CdMn23F48 in P1 was studied in r2SCAN+U, where its density equals 4.06 g cm⁻³.
BiZr3Te in P4/nmm, No. 129 was studied in r2SCAN+rVV10, where its magnetization M equals 0.00 μ_B/atom.
Within r2SCAN+rVV10, spinel Sc2ZnO4 is found to have an equilibrium crystal shape (ECS) elongation of 1, an ECS flatness of 1, a percentage of total facet area from the dominant form in the equilibrium morphology of 40 %, a mean surface energy of the equilibrium morphology of 1.59 J/m2, an E_form (5 nm NP) of -3.083 eV atom⁻¹ and a sphericity of the Wulff shape of 0.949.
TlKGeTe5 in I4/mcm, No. 140 was studied in DFT-r2SCAN, where its average volume per atom equals 34.1 Å³ per atom.
LaMg4Cu2 in P42/mnm was studied in DFT-r2SCAN, where its E_form equals -0.11 eV atom⁻¹.
GaMg8Sb7F40 in P1, No. 1 was studied in DFT-r2SCAN, where its computed band-gap energy equals 4.76 eV.
A hydrogen interstitial in Ni4TbSi in Cmmm, No. 65 was studied in DFT-r2SCAN (remark: 4f moments left out), where its binding energy of a single interstitial H atom equals 0.21 eV, its ΔV on adding one H atom equals 2.7 Å^3 and its M_tot(host cell + one H atom) − M_tot(host cell) equals 0.00 μ_B.
Within r2SCANh, GeTe7Se8O32 in P1, No. 1 is found to have an average volume per atom of 15.6 Å³ per atom.
Within derived from a search for surface states (r2SCAN+rVV10), Sn2Zn2AsP3 in C2, No. 5 (remark: may differ on a face or cut of like energy) is found to have a surface band gap as a percentage of the bulk gap at the semi-local level of 66 %.
PbTi3O7 in P21/m was studied in DFT-HSE06 (remark: or more), where its largest principal electron effective mass (HSE06) equals 50 mₑ.
Interstitial C in TiVC in I-42d was studied in DFT-r2SCAN, where its binding energy of a single interstitial C atom equals 0.76 eV, its ΔV on adding one C atom equals 1.7 Å^3 and its M_tot(host cell + one C atom) − M_tot(host cell) equals 0.00 μ_B.
Within DFT-r2SCAN, the (110) surface of Fe7Au in Im-3m is found to have an E_vac − EF of 4.09 eV.
Within PBE0, YCa7F16 in Fm-3m, No. 225 is found to have a computed band-gap energy of 1.33 eV.
Within DFT-r2SCAN, Ti3ScAs2 in I4mm, No. 107 is found to have an incompressibility of 124 GPa.
the Zr2CSe MAX phase(10-12) surface was studied in r2SCAN+rVV10, where its E_vac − EF equals 3.30 eV.
Pd2NiTe2 in P6_3/mmc, No. 194 was studied in r2SCAN+rVV10, where its average volume per atom equals 21.3 Å³ per atom.